Crystal, Symmetry, Case, Functional, Result, experiment
Li₃CuBr₃Cl, P3m1, -, DFT-HSE06, calculated least direct gap 3.44 eV, -
Sn3O4, P21/c, -, "r²SCAN+rVV10, averaged at 300 K", mean hole mass 1.59 mₑ, -
SiOS, Cmc21, -, DFT-r2SCAN, magnetic moment 0.00 μB per atom, -
V₂O₅, C2/m, -, r²SCAN+rVV10, "lowest optical vibration 156 cm⁻¹; highest vibration at Γ, with the longitudinal shift 1103 cm⁻¹", -
BaCuGa, P6̄m2, -, DFT-r2SCAN, density 5.59 g/cm³; cohesive energy 3.15 eV/atom; states at Fermi level 0.643 per eV per atom, -
LaRhIn₅, P4/mmm, -, DFT-r2SCAN, formation energy -0.58 eV per atom, -
Sr2GaSiC6, P-6m2, "wavelength: 800, thickness: 10", DFT-PBEsol, least plasma energy over polarisations 1.93 eV; reflectance at 800 nm 55 %; plasmonic quality −ε1/ε2 at 800 nm 0.62; lightness L* 67; redness a* -3; yellowness b* -4, -
YHS, P-6m2, -, r²SCAN+D4, magnetic moment 0.00 μB per atom, -
MgIn2S4, Imma, -, r²SCAN+rVV10, magnetic moment 0.00 μB per atom, -
BaSnH, P2₁/m, -, DFT-r2SCAN, magnetic moment 0.00 μB per atom, -
CaP, Fm3̄m, -, DFT-PBEsol, calculated band gap 0.00 eV, -
M'-YTaO₄, P2/c, -, DFT-HSE06, static dielectric constant 16.2, -
Li2O, Fm-3m, -, PBE0, magnetic moment 0.00 μB per atom, -
Ta2ReRu, Fm-3m, -, DFT-r2SCAN, formation energy -0.44 eV per atom, -
CaPbO₃, Cmcm, temperature: 300, Boltzmann equation in PET-MAD (on a structure that the potential relaxed and DFT didn't), free path beyond which half of the heat is carried at 300 K by the Boltzmann equation in a learned potential 16.2 nm, -
Ba₂PtCl₂, P3̄m1, -, DFT-HSE06, calculated least direct gap 3.16 eV, -
Na₄CuAu, I422, -, DFT-r2SCAN, formation energy -0.06 eV per atom, -
BaGe, Cmcm, -, r²SCAN+rVV10, density 5.38 g/cm³; energy above competing phases -33 meV/atom; cohesive energy 3.89 eV/atom; states at Fermi level 0.24 per eV per atom, -
Zr₆N, P3̄1m, -, linear response in PBEsol, electron-phonon coupling λ 0.82, -
Cs₂Au₂Cl₅, Cmmm, -, rev-vdW-DF2, magnetic moment 0.00 μB per atom, -
Sr₂HgN, P3̄m1, -, r²SCAN+rVV10, volume 25.1 Å³ per atom, -
FeNiSi₄, P4/mmm, -, DFT-r2SCAN, formation energy -0.29 eV per atom, -
antiperovskite Mg₃BiN, -, -, r²SCAN+rVV10, static dielectric constant 26.1, -
zinc-blende GaP, F4̄3m, -, r²SCAN+rVV10, formation energy -0.52 eV per atom, "formation enthalpy -24.8 kcal/mol (sphalerite, 298 K, from cell with red phosphorus, emf)"